Simulation summary

Q: What does GGA-PBE give for Al5In3N8 (space group Cm)?
A: The mean nearest-neighbour (NN) distance of indium for a coordination number of 4 is 2.158 Å and the mean nearest-neighbour (NN) distance of aluminum for a coordination number of 4 is 1.928 Å.

Task: estimate the GGA-PBEsol result for Al3InP2As2 (space group Pm).
Answer: mean nearest-neighbour (NN) distance of indium for a coordination number of 4 2.552 Å and mean nearest-neighbour (NN) distance of aluminum for a coordination number of 4 2.426 Å

Q: What does GGA-PBE give for Al5InP3As3 (space group P1)?
A: The mean nearest-neighbour (NN) distance of indium for a coordination number of 4 is 2.590 Å.

Task: estimate the r²SCAN result for AlInGaAs3 (space group Cc).
Answer: mean nearest-neighbour (NN) distance of indium for a coordination number of 4 2.628 Å and mean nearest-neighbour (NN) distance of aluminum for a coordination number of 4 2.461 Å

Q: What does GGA-PBEsol give for InGaAl2S6 (space group Cm)?
A: The mean nearest-neighbour (NN) distance of indium for a coordination number of 4 is 2.560 Å.

Task: estimate the GGA-PBE result for ScInAlN3 (space group Cc).
Answer: mean nearest-neighbour (NN) distance of indium for a coordination number of 4 2.191 Å

Task: estimate the GGA-PBE result for In3AlN4 (space group Pm).
Answer: mean nearest-neighbour (NN) distance of indium for a coordination number of 4 2.172 Å

Q: What does GGA-PBEsol give for In3P2As (space group Cm)?
A: The mean nearest-neighbour (NN) distance of indium for a coordination number of 4 is 2.571 Å.